DFT results

PbSn0.25Ti0.75O3/potassium tantalate heterojunction, coherently strained to (001)-oriented KTaO3 by a dielectric-dependent hybrid + spin-orbit coupling => hole barrier from the first layer into the second 0.939 eV, theoretical first layer's gap 2.584 eV, theoretical second layer's gap 3.775 eV